Simulation summary

SbVSe<sub>4</sub>, 2D sheet / HSE06 / theoretical band gap 0.00 eV
ZrN (P6<sub>3</sub>/mmc), neutral Va<sub>Zr</sub>, 36-atom cell, N-rich / PET-OMat-S (machine-learned potential) / defect formation energy 0.46 eV
Heusler FeCo<sub>2</sub>Ge / PBEsol / mean Fermi velocity 2.504 10⁵ m/s / largest spin moment on one atom 2.749 μB
rock-salt ZrC (Fm-3m), (001) surface, 11.8 Å film / LDA (remark: doubtful: it includes the strain energy of another functional's geometry) / surface energy 2.05 J/m2; vs measured: ZrC (Fm-3m): mean surface energy 0.9 J/m²